Simulation summary

DFT (r2SCAN) gives Liᵢ⁰ in potassium zinc oxide (K₂ZnO₂) (#72) (vs. pure elements, 30 atoms/cell) a formation energy E_f of 1.54 eV.

DFT (PBEsol) gives KRhSe2 (P-3m1) a K0 of 59 GPa.

SCAN predicts that Ge1 Si3 Ti4 (#10) has a density of states within about 0.4 eV of the Fermi energy of 0.531 states/eV per atom.

hybrid DFT (HSE06) predicts that the (110) facet of indium gallium arsenide (InGa₂As₃) (#20) (16.5 Å slab) has a theoretical Eg (direct) of 1.556 eV.

DFT (r2SCAN) predicts that Ag_Cu in As1 Cu3 S4 (#215) (1-in-12 replacement) has a density of states within about 0.4 eV of the Fermi energy of 0.355 states/eV per atom.

vdW-DF3-opt2 predicts that the Ca-Au-Ag-In compound Ca₃Au₂AgIn₃ (#189) (remark: doubtful: it includes the strain energy of another functional's geometry) has a formation energy per atom of -0.62 eV atom⁻¹.

MACE-MPA-0 (machine-learned potential) predicts that Bi8O8TeS3 (C2/m) has a formation energy per atom of -1.07 eV atom⁻¹.

DFT (r2SCAN) gives the (112̄0) facet of sodium chromium selenide (NaCrSe₂) (#160) (5.6 Å slab) a nearest-neighbor distance averaged over all atoms of 2.563 Å, a height difference between the highest and lowest nuclei in the film of 4.112 Å and a separation of the closest pair of atoms of 2.422 Å.